First-principles data

| compound | symmetry | case | theory | remark | result |
|---|---|---|---|---|---|
| Cu3In intermetallic | C2/m | substitutional Ga impurity at the In site (Ga_In), substituted fraction x = 1/8 | LDA | - | density of states within about 0.4 eV of the Fermi level 0.275 states/eV per atom |
| Zr2TiGeO8 | C222 | neutral Zr on the Ti site (Zr_Ti), 48-atom cell, μ_i = μ_i(pure element) | mBEEF | doubtful: it includes the strain energy of another functional's geometry | formation energy -1.12 eV |